Computed values

Calculations on the band of the antisymmetric Si-C stretch of CH3 bonded to Si (mixed with the rock of CH3 bonded to Si; one mode per cell) at the reacting site after the step SiMe3(NMe2) → SiMe3* + NMe2* on bare α-quartz SiO2(0001), closed by siloxane bridges (1.4 nm² cell) with GGA-PBEsol (remark: not checked against measurements; the product may have lower forms) yield an IR intensity per cell with the field normal to the surface of 0.5 km/mol.